[r2SCAN on r2SCAN+rVV10 geometries] phosphorus-doped γ-InSe, R3m, with P substituting for 6.25% of the Se atoms (1.1×10²¹ /cm³), bulk layered crystal, periodic array of neutral dopants, site beside 3 In (in its layer's lower half, along z), at the undoped r2SCAN+rVV10 lattice, site symmetry 3m, no spin-orbit coupling (remark: not checked against measurements; another form is close in energy, and other methods may prefer it): unfolded spectral weight at the Fermi wave vector k_F = 62 %, P-projected weight of the band at E_F = 21 %, projected weight of the undoped band on the atom to be replaced, at the Fermi surface = 4.4 %